At the binary-encounter-Bethe (BEB) theory on Hartree-Fock orbitals with an ωB97M-V threshold level, gaseous AlMe2(iPr) (name: isopropyldimethylaluminium) (remark: not checked against measurements) shows a total electron-impact ionization cross section at 10 eV of 0.215 Å², a total electron-impact ionization cross section at 12 eV of 0.757 Å², a total electron-impact ionization cross section at 15 eV of 2.29 Å², a total electron-impact ionization cross section at 20 eV of 6.49 Å², a total electron-impact ionization cross section at 30 eV of 12.3 Å² and a total electron-impact ionization cross section at 50 eV of 16.8 Å².

According to binary-encounter-Bethe (BEB) theory on Hartree-Fock orbitals with an ωB97M-V threshold, gaseous Pt(CO)2(PH3) (name: dicarbonyl(phosphine)platinum) (remark: not checked against measurements; Hartree-Fock's electronic state may differ from DFT's) has a total electron-impact ionization cross section at 10 eV of 0.291 Å², a total electron-impact ionization cross section at 12 eV of 1.04 Å², a total electron-impact ionization cross section at 15 eV of 2.44 Å², a total electron-impact ionization cross section at 20 eV of 5.37 Å², a total electron-impact ionization cross section at 30 eV of 10.2 Å² and a total electron-impact ionization cross section at 50 eV of 14.4 Å².

At the binary-encounter-Bethe (BEB) theory on Hartree-Fock orbitals with an ωB97M-V threshold level, gaseous PH(SiH3) (name: hydrido(silyl)phosphorus) (remark: not checked against measurements) shows a total electron-impact ionization cross section at 10 eV of 0.171 Å², a total electron-impact ionization cross section at 12 eV of 0.754 Å², a total electron-impact ionization cross section at 15 eV of 2.07 Å², a total electron-impact ionization cross section at 20 eV of 4.32 Å², a total electron-impact ionization cross section at 30 eV of 7.13 Å² and a total electron-impact ionization cross section at 50 eV of 8.74 Å².

According to binary-encounter-Bethe (BEB) theory on Hartree-Fock orbitals with an ωB97M-V threshold, gaseous ICl (name: iodine monochloride) (remark: not checked against measurements) has a total electron-impact ionization cross section at 10 eV of 0.00433 Å², a total electron-impact ionization cross section at 12 eV of 0.757 Å², a total electron-impact ionization cross section at 15 eV of 1.96 Å², a total electron-impact ionization cross section at 20 eV of 4.16 Å², a total electron-impact ionization cross section at 30 eV of 6.66 Å² and a total electron-impact ionization cross section at 50 eV of 8.30 Å².

At the binary-encounter-Bethe (BEB) theory on Hartree-Fock orbitals with an ωB97M-V threshold level, gaseous ZnEt(SiMe3) (name: ethyl(trimethylsilyl)zinc) (remark: not checked against measurements) shows a total electron-impact ionization cross section at 10 eV of 0.513 Å², a total electron-impact ionization cross section at 12 eV of 1.25 Å², a total electron-impact ionization cross section at 15 eV of 3.20 Å², a total electron-impact ionization cross section at 20 eV of 8.07 Å², a total electron-impact ionization cross section at 30 eV of 14.8 Å² and a total electron-impact ionization cross section at 50 eV of 20.0 Å².

According to binary-encounter-Bethe (BEB) theory on Hartree-Fock orbitals with an ωB97M-V threshold, gaseous InCl(NMe3) (name: chloro(trimethylamine)indium) (remark: not checked against measurements) has a total electron-impact ionization cross section at 10 eV of 0.515 Å², a total electron-impact ionization cross section at 12 eV of 1.37 Å², a total electron-impact ionization cross section at 15 eV of 3.23 Å², a total electron-impact ionization cross section at 20 eV of 6.94 Å², a total electron-impact ionization cross section at 30 eV of 12.2 Å² and a total electron-impact ionization cross section at 50 eV of 16.8 Å².

At the binary-encounter-Bethe (BEB) theory on Hartree-Fock orbitals with an ωB97M-V threshold level, gaseous WOCl4(SMe2) (name: tetrachloro(dimethyl sulfide)oxotungsten) (remark: not checked against measurements; Hartree-Fock's electronic state may differ from DFT's) shows a total electron-impact ionization cross section at 10 eV of 0.0426 Å², a total electron-impact ionization cross section at 12 eV of 0.405 Å², a total electron-impact ionization cross section at 15 eV of 2.52 Å², a total electron-impact ionization cross section at 20 eV of 8.22 Å², a total electron-impact ionization cross section at 30 eV of 16.6 Å² and a total electron-impact ionization cross section at 50 eV of 23.8 Å².

At the binary-encounter-Bethe (BEB) theory on Hartree-Fock orbitals with an ωB97M-V threshold level, gaseous c-Si6H12 (name: cyclohexasilane) (remark: not checked against measurements) shows a total electron-impact ionization cross section at 10 eV of 0.105 Å², a total electron-impact ionization cross section at 12 eV of 1.25 Å², a total electron-impact ionization cross section at 15 eV of 4.85 Å², a total electron-impact ionization cross section at 20 eV of 11.1 Å², a total electron-impact ionization cross section at 30 eV of 19.2 Å² and a total electron-impact ionization cross section at 50 eV of 23.9 Å².

According to binary-encounter-Bethe (BEB) theory on Hartree-Fock orbitals with an ωB97M-V threshold, gaseous BeI (name: beryllium monoiodide) (remark: not checked against measurements) has a total electron-impact ionization cross section at 10 eV of 0.310 Å², a total electron-impact ionization cross section at 12 eV of 1.20 Å², a total electron-impact ionization cross section at 15 eV of 2.84 Å², a total electron-impact ionization cross section at 20 eV of 4.88 Å², a total electron-impact ionization cross section at 30 eV of 6.88 Å² and a total electron-impact ionization cross section at 50 eV of 7.77 Å².

At the binary-encounter-Bethe (BEB) theory on Hartree-Fock orbitals with an ωB97M-V threshold level, gaseous Mn(OH)2 (name: dihydroxomanganese) (remark: not checked against measurements; Hartree-Fock's electronic state may differ from DFT's) shows a total electron-impact ionization cross section at 10 eV of 0.00182 Å², a total electron-impact ionization cross section at 12 eV of 0.0835 Å², a total electron-impact ionization cross section at 15 eV of 0.702 Å², a total electron-impact ionization cross section at 20 eV of 1.98 Å², a total electron-impact ionization cross section at 30 eV of 4.01 Å² and a total electron-impact ionization cross section at 50 eV of 5.95 Å².

According to binary-encounter-Bethe (BEB) theory on Hartree-Fock orbitals with an ωB97M-V threshold, gaseous Ga(OMe)2 (name: dimethoxogallium) (remark: not checked against measurements) has a total electron-impact ionization cross section at 10 eV of 0.152 Å², a total electron-impact ionization cross section at 12 eV of 0.378 Å², a total electron-impact ionization cross section at 15 eV of 1.32 Å², a total electron-impact ionization cross section at 20 eV of 3.45 Å², a total electron-impact ionization cross section at 30 eV of 6.95 Å² and a total electron-impact ionization cross section at 50 eV of 10.2 Å².

At the binary-encounter-Bethe (BEB) theory on Hartree-Fock orbitals with an ωB97M-V threshold level, gaseous MoO2(OMe) (name: methoxodioxomolybdenum) (remark: not checked against measurements; Hartree-Fock's electronic state may differ from DFT's) shows a total electron-impact ionization cross section at 10 eV of 0.0639 Å², a total electron-impact ionization cross section at 12 eV of 0.206 Å², a total electron-impact ionization cross section at 15 eV of 0.780 Å², a total electron-impact ionization cross section at 20 eV of 2.65 Å², a total electron-impact ionization cross section at 30 eV of 5.94 Å² and a total electron-impact ionization cross section at 50 eV of 9.07 Å².

At the binary-encounter-Bethe (BEB) theory on Hartree-Fock orbitals with an ωB97M-V threshold level, gaseous GaMe2(SH) (name: dimethyl(sulfanyl)gallium) (remark: not checked against measurements) shows a total electron-impact ionization cross section at 10 eV of 0.0850 Å², a total electron-impact ionization cross section at 12 eV of 0.775 Å², a total electron-impact ionization cross section at 15 eV of 2.08 Å², a total electron-impact ionization cross section at 20 eV of 5.22 Å², a total electron-impact ionization cross section at 30 eV of 9.21 Å² and a total electron-impact ionization cross section at 50 eV of 12.3 Å².

According to binary-encounter-Bethe (BEB) theory on Hartree-Fock orbitals with an ωB97M-V threshold, gaseous GaMe2(acac) (name: (acetylacetonato)dimethylgallium) (remark: not checked against measurements) has a total electron-impact ionization cross section at 10 eV of 0.238 Å², a total electron-impact ionization cross section at 12 eV of 0.796 Å², a total electron-impact ionization cross section at 15 eV of 2.30 Å², a total electron-impact ionization cross section at 20 eV of 6.74 Å², a total electron-impact ionization cross section at 30 eV of 13.8 Å² and a total electron-impact ionization cross section at 50 eV of 20.2 Å².

At the binary-encounter-Bethe (BEB) theory on Hartree-Fock orbitals with an ωB97M-V threshold level, gaseous GeCl2(OH) (name: dichloro(hydroxo)germanium) (remark: not checked against measurements) shows a total electron-impact ionization cross section at 10 eV of 0.0475 Å², a total electron-impact ionization cross section at 12 eV of 0.227 Å², a total electron-impact ionization cross section at 15 eV of 1.11 Å², a total electron-impact ionization cross section at 20 eV of 3.56 Å², a total electron-impact ionization cross section at 30 eV of 7.00 Å² and a total electron-impact ionization cross section at 50 eV of 9.86 Å².

At the binary-encounter-Bethe (BEB) theory on Hartree-Fock orbitals with an ωB97M-V threshold level, gaseous ReS (name: rhenium monosulfide) (remark: not checked against measurements; Hartree-Fock's electronic state may differ from DFT's; a ground state's spin is unsure) shows a total electron-impact ionization cross section at 10 eV of 0.588 Å², a total electron-impact ionization cross section at 12 eV of 1.64 Å², a total electron-impact ionization cross section at 15 eV of 3.41 Å², a total electron-impact ionization cross section at 20 eV of 5.80 Å², a total electron-impact ionization cross section at 30 eV of 8.39 Å² and a total electron-impact ionization cross section at 50 eV of 9.85 Å².